Computed values

CdBeSSe (P3m1)
functional: DFT (PBEsol)
remark: doubtful
static dielectric constant: 10.0

ordered Sc0.5In0.5N (P3m1)
functional: DFT (PBEsol)
static dielectric constant: 13.0